First-principles data

| Compound | Space group | Theory | Result |
|---|---|---|---|
| Sr₃TbRhO₆ | R3̄c | r2SCAN | bulk modulus B 118 GPa |
| Y₂RuRh₃Si₄ | P4̄m2 | r2SCAN | real part of the dielectric constant at a wavelength of 633 nm 0.63; ε_2 at 633 nm 17 |
| CdRu₂O₆ | P3̄1m | r2SCAN | average electron effective mass 1.30 mₑ |
| YMg₃Pd₁₂ | P4/mmm | r2SCAN | imaginary dielectric function ε_2 (interband only) at 0.5 eV 80; imaginary dielectric function ε_2 (interband only) at 0.75 eV 40; imaginary dielectric function ε_2 (interband only) at 1 eV 23; imaginary dielectric function ε_2 (interband only) at 1.25 eV 18; imaginary dielectric function ε_2 (interband only) at 1.5 eV 17; imaginary dielectric function ε_2 (interband only) at 2 eV 17 |